Computed values

| Compound | Symmetry | Functional | Shear modulus [GPa] | Young's modulus [GPa] |
|---|---|---|---|---|
| monoclinic bismuth nickel oxide | P2_1/c, no. 14 | r2SCAN | 69 | 179 |